Computed values

C2H6N8O3 [P-1] / r²SCAN+rVV10 / electron effective mass 6.50 m₀